RPBE on r2SCAN+rVV10 geometries gives tetragonal (P4mm) BaTiO$_3$(001) sandwiched between NiO$_2$-terminated LaNiO$_3$(001) electrodes under short-circuit conditions (BaO-terminated film of 17 cation planes, cubic perovskite LaNiO$_3$ electrodes coherently strained to the film, sharp interfaces, monodomain) (remark: the same calculation in r2SCAN+rVV10 missed its lab check; sensitive to spin; a band edge is near the Fermi level in r2SCAN+rVV10, so carriers may spill into the film; includes any change in the interface's bonding) a change in the electron barrier on polarization switching (pointing away from the electrode minus toward it) of 0.57 eV. rev-vdW-DF2 gives an ordered monolayer of the thiol C11H25NS (R-SH → RS* + ½ H2, R = 11-aminoundecyl) on pristine Ru(0001) (1-molecule cell, 5.29 molecules/nm²) (remark: this kind of calculation missed its lab check) a monolayer thickness (from the uncoated surface's top atom to the molecules', not counting H) of 17.3 Å. TASK on r2SCAN geometries gives Zn-site-doped ZnO (P63mc, [Si]/([Si]+[Zn]) = 2.78%, N_Si = 1.2×10²¹ cm⁻³) (periodic charge-neutral doping, pristine r2SCAN lattice constants, SOC not included) (remark: the same calculation in HSE06 missed its lab check) a calculated change in the band gap (undoped host with as many electrons in jellium) of -0.130 eV, a rise of the absorption edge (undoped host with as many electrons in jellium) of 1.732 eV, an optical effective mass (undoped host with as many electrons in jellium) of 0.540 m_e and a unscreened plasma energy (undoped host with as many electrons in jellium) of 2.45 eV. RPBE-D3//r2SCAN+rVV10 gives atomic F adsorbed on bare α-quartz SiO2(0001), closed by siloxane bridges (areal density of adsorbates: 0.70 nm⁻²) (remark: not checked against measurements; a bond of the surface opens) an adsorption energy (negative if bound) of -2.14 eV and an adsorption energy (against half a free F2 molecule) of -1.16 eV. LAK on r2SCAN geometries gives an H atom (neighbours Zn at 1.65 Å (which has 3 O), Zn at 1.72 Å (3 O); nearest O at 2.82 and 2.86 Å) at an O vacancy holding one H (charge +1; as H on metal; the missing O was bonded to 1 In, 1 Ga and 2 Zn; nearest metals Zn at 2.0 Å, Zn at 2.0 Å, In at 2.5 Å, Ga at 2.9 Å and Ga at 3.2 Å) in amorphous In-Ga-Zn oxide (In:Ga:Zn = 3:1:2) (remark: such values missed their lab check, which had only other elements; a learned potential made the glass) a quadrupole coupling C_Q of ²H of 0.047 MHz and a field-gradient asymmetry η of 0.80. HSE06 (partly with r2SCAN force constants) + T-matrix and Boltzmann transport predicts that a Mg-on-Si substitution in β-Si$_3$N$_4$ (charge state 0, 2 unpaired spins, isotropic average) (remark: the same calculation in r2SCAN missed its lab check; leaves out scattering by the defect's spin or reorientation; this method makes the pure crystal's conductivity far too high; the force constants are rough) has a lattice thermal conductivity at 300 K (1e17 defects/cm³) of 204 W/(m K), a lattice thermal conductivity at 300 K (1e18 defects/cm³) of 197 W/(m K), a lattice thermal conductivity at 300 K (1e19 defects/cm³) of 156 W/(m K) and a lattice thermal conductivity at 300 K (1e20 defects/cm³) of 72.1 W/(m K). rev-vdW-DF2//r2SCAN+rVV10 predicts that tricarbonyl(trimethylenemethane)ruthenium adsorbed on a full inhibitor layer of butylphosphonic acid (bound by BuPO3H2 → PC4H10O3* + H*; 3.8 per nm²) on bare TiSi$_2$(001) in the C54 phase (1.57 nm² surface unit cell) (remark: not checked against measurements; the slab has a lower form) has a molecular adsorption energy (negative if bound) of -0.62 eV. r2SCAN+rVV10 with HSE06 band edges gives a Li-on-B substitution in hexagonal BN a zero phonon line (electron capture at charge 0) of 2.89 eV, a relaxation energy (electron capture at charge 0) of 0.49 eV, a mean phonon energy (electron capture at charge 0) of 115 meV, a classical barrier to nonradiative capture (electron capture at charge 0) of 2.94 eV and an emission width at 300 K (electron capture at charge 0) of 0.57 eV.